First-principles data

compound	symmetry	system	theory	remark	result
Cd2Zn3STe4	R3m	(11-20) surface, 8.6 Å film	r²SCAN	-	ionization energy 5.64 eV
Y3Ni8Ag	Cm, No. 8	neutral vacancy on the Y sublattice (VY) (next to 1 Ag, 12 Ni and 3 Y), 36-atom cell, μ_i = μ_i(pure element)	DFT-LDA	doubtful: it includes the strain energy of another functional's geometry	defect formation energy 3.08 eV
Ge3Si6C	R3m	(11-20) surface, 7.5 Å film	r²SCAN	doubtful: the cells may differ in a second way, such as a distortion that only some of them made, so their differences needn't come from the stated change	E_surf 1.01 J/m2
(110) WMn2Ga surface	P4/mmm, No. 123	film thickness 8.4 Å	HSE	doubtful: it includes the strain energy of another functional's geometry	E_surf 1.46 J/m2